[rev-vdW-DF2] Zn(C₂H₅)(acac) on Rh(111), acac: acetylacetonate: d(Zn_ads–Rh_surf), shortest = 2.52 angstrom, d(C_ads–Rh_surf), shortest = 2.18 angstrom, d(O_ads–Rh_surf), shortest = 2.13 angstrom, internal Zn-C bond length of the adsorbate = 2.33 angstrom, longest C–C bond in the adsorbed species = 1.52 angstrom, largest Zn-O bond length inside the adsorbate = 2.14 angstrom